MgHgSeTe [Pmm2], neutral Te-on-Se antisite defect (Te_Se), calculated in a cell of 32 atoms by GW (G0W0 from PBE) => computed widest gap in the density of states around EF 0.951 eV, computed occupied-unoccupied gap 0.951 eV